Calculated properties

hybrid DFT (HSE06) gives hexagonal In3AuAl3Ge2 in P-62m, hexagonal (+2.4% (10-10) biaxial strain) (remark: doubtful) an energy relative to the unstrained cell of 8.312 meV/atom.